DFT results

compound & space group & system & theory & result \\
\hline
cubic Ti$_6$Sc$_2$N$_7$ & Fm$\bar{3}$m, cubic & - & DFT-r2SCAN & surface energy for the energetically favored orientation and termination 1.53 J/m^2 \\
rhombohedral PdSi$_9$ & R$\bar{3}$m, rhombohedral & element: Pd & DFT-r2SCAN & surface energy for the energetically favored orientation and termination 1.13 J/m^2; WF of the most easily formed facet in its most stable termination 4.64 eV; exposed Pd fraction on the most stable surface (top view) 71 % \\
monoclinic Y$_4$LaBaO$_8$ & P2$_1$/m, monoclinic & - & DFT-r2SCAN & surface energy for the energetically favored orientation and termination 0.71 J/m^2; WF of the most easily formed facet in its most stable termination 2.02 eV \\
Cs2Zr9Ru12Al5Sb2 & P-4m2 & - & DFT-r2SCAN & surface energy for the energetically favored orientation and termination 0.05 J/m^2; WF of the most easily formed facet in its most stable termination 1.68 eV \\
cubic Sc$_3$Te$_3$Se & I4$_1$32, cubic & - & r2SCAN+rVV10 & surface energy for the energetically favored orientation and termination 0.53 J/m^2; WF of the most easily formed facet in its most stable termination 4.09 eV \\
monoclinic Sc$_8$BaAs$_4$Se$_6$ & P2/m, monoclinic & - & DFT-r2SCAN & surface energy for the energetically favored orientation and termination 0.49 J/m^2; WF of the most easily formed facet in its most stable termination 0.81 eV \\
SrCa3LaYHf8Cu3Te6 & I4/mmm & - & DFT-r2SCAN & surface energy for the energetically favored orientation and termination 0.29 J/m^2; WF of the most easily formed facet in its most stable termination 2.68 eV \\
BaPtSi & P213 & - & DFT-r2SCAN & surface energy for the energetically favored orientation and termination 0.74 J/m^2; WF of the most easily formed facet in its most stable termination 2.06 eV \\